DFT results

With r²SCAN+rVV10, we obtain for ZnAl2GeSe6 (Pna21) a crystal density of 4.48 g/cm³, a decomposition energy (negative if stable) of 22 meV per atom and a cohesive energy (E_coh) of 3.70 eV/atom.

With r2SCAN, we obtain for Ca3ZrO5 (Pm) a crystal density of 3.98 g/cm³, a decomposition energy (negative if stable) of 37 meV per atom and a cohesive energy (E_coh) of 6.30 eV/atom.